Formula  Space group  Functional  Calculated VBM–CBM gap [eV]
Cu2Cr5Se8  R-3m, No. 166  r2SCAN+rVV10  0.0